First-principles data

When the recoil ejection of SiH3 from the surface of Si(110), with one H on each top Si atom, then modified (added H: 4.8 per nm²) (kick along the outward normal to the group SiH3 as a whole, which has 1 Si-Si bond to the surface and whose Si lies 0.97 Å below the highest atom, 1.25 nm² cell at 0 K) is calculated with r²SCAN molecular dynamics (remark: not checked against measurements), the estimated final outward KE of escaped SiH3 following a recoil of 4.104 eV is 0.15 eV and the estimated final outward KE of escaped SiH3 following a recoil of 4.342 eV is 0.47 eV.